Simulation summary

LaIr3P2 [C2/m]; r2SCAN; average La Bader charge 1.63 e; average Ir Bader charge -0.41 e; average P Bader charge -0.20 e